Simulation summary

Ti7MoN8 [R3m] / linear response in r²SCAN / electron-phonon coupling λ: 0.89
ScNb5Cu3 [P4/nmm], spin-orbit: if heavy / linear response in r²SCAN / electron-phonon coupling λ: 0.94
MgN2 [R-3m], spin-orbit: if heavy / linear response in r²SCAN / electron-phonon coupling λ: 0.55
NbRuSi [P-62m] / linear response in r²SCAN / electron-phonon coupling λ: 1.38
Mo7Si [Pm-3] / linear response in PBEsol / electron-phonon coupling λ: 0.85
SiB4As3 [P-43m], spin-orbit: if heavy / linear response in r²SCAN / electron-phonon coupling λ: 0.41
TiVC2 [R-3m], spin-orbit: if heavy / linear response in r²SCAN / electron-phonon coupling λ: 0.57
TaMo2S6 [P63/mcm] / linear response in PBEsol / electron-phonon coupling λ: 0.39